Computed values

[DD-PBE0 on HSE06 geometries] 4H-carborundum (P6_3mc), vacant Si site adjacent to an O atom occupying a C lattice site, 4H polytype, charge state 0, S = 1, at the hexagonal C and quasi-cubic Si sites, approximately Cs symmetry: total spin-up minus spin-down population of the C atoms = 1.86 electrons, total spin-up minus spin-down population of the O atoms = 0.00 electrons, total spin-up minus spin-down population of the Si atoms = 0.14 electrons